{"formula": "amorphous InGaZnO4", "case": "Zn atom (bonded to 5 O; 3.69 Å from the defect) at an O vacancy holding two H (charge +2; as one H on metal and a hydroxyl; the missing O was bonded to 3 In and 1 Zn; nearest metals In at 2.0 Å, In at 2.3 Å, In at 2.4 Å, Zn at 2.4 Å and Zn at 3.0 Å)", "xc": "r²SCAN", "remark": "not checked against measurements; a learned potential made the glass; without the cell's charged background, about 0.2 eV higher per unit of positive charge; with the core hole its sign may differ", "Zn 1s binding energy shift in the initial-state approximation, relative to the Zn mean in the pristine film [eV]": 0.35, "initial-state Zn 1s core-level binding energy shift relative to the same atom in the defect-free structure [eV]": 0.19}